First-principles data

Hf at the Σ11 (113)[1-10] symmetric tilt grain boundary in fcc Cu, one solute atom per 0.85 nm²
functional: RPBE
remark: only its sign in r2SCAN was checked against measurements
Rice-Wang change in cleavage work per impurity atom (negative when embrittling), impurity left in place on cleavage: 0.80 eV

La solute atom in the [001]-tilt Σ5 (310) symmetric grain boundary of bcc Mo, one solute atom per 0.78 nm²
functional: DFT-PBEsol
remark: only its sign in r2SCAN was checked against measurements
Rice-Wang ΔW$_{sep}$ per solute, most favorable free-surface site on either side of the fracture (< 0 embrittling): -3.38 eV